Calculated properties

With GGA-PBE, we obtain for ZnSiN2 in R3m, no. 160 (biaxially strained by +1.6% in the (0001) plane) a volume of 11.1 Å³ per atom.